DFT results

K2CdGeSe2S2 (space group C2) by HSE06 hybrid DFT → Se–neighbour distance averaged over the 2 closest atoms 2.538 Å, S–neighbour distance averaged over the 2 closest atoms 2.411 Å